Simulation summary

With RPBE, we obtain for the jump of one solute Ta atom into a neighboring Cu vacancy in Cu (space group Fm-3m) (2.53 Å jump with fractional vector 0, 0.5, 0.5) (remark: not checked against measurements; may depend on the cell's size) a forward hop barrier of 0.56 eV.